Within r2SCAN, an O atom (bonded to 3 In; 3.67 Å from the defect) at interstitial H (charge +1; as a hydroxyl; nearest metals In at 2.3 Å, Ga at 2.4 Å, In at 2.5 Å, Ga at 2.6 Å and Ga at 2.9 Å) in InGaZnO4 (amorphous) (remark: such values missed their lab check; a learned potential made the glass) is found to have an oxygen-17 quadrupolar coupling C_Q of 4.89 MHz and a η (EFG) of 0.66.